DFT results

| Compound | Theory | Result |
|---|---|---|
| Pbcm CaNb2O4(011) on C2/c BiVO4(110) | r²SCAN+rVV10 with HSE06 band edges | valence-band edge of CaNb₂O₄ above that of BiVO₄ 2.88 eV; conduction-band edge of CaNb₂O₄ above that of BiVO₄ 1.83 eV |
| FeP₂(010) on top of hexagonal MoS₂(0001) | r²SCAN+rVV10 with HSE06 band edges | valence-band edge of FeP₂ above that of MoS₂ -0.788 eV; conduction-band edge of FeP₂ above that of MoS₂ -0.620 eV |
| Cm AlGa3N4(010) [wurtzite (11-20)] on R-3 MnTiO3(01-12) | r²SCAN+rVV10 with HSE06 band edges | valence-band edge of AlGa₃N₄ above that of MnTiO₃ -0.311 eV; conduction-band edge of AlGa₃N₄ above that of MnTiO₃ 0.0660 eV |
| rhombohedral BaTiO₃(112̄0) on top of GaAs(110) | r²SCAN+rVV10 with HSE06 band edges | valence-band edge of BaTiO₃ above that of GaAs -3.60 eV; conduction-band edge of BaTiO₃ above that of GaAs -1.24 eV |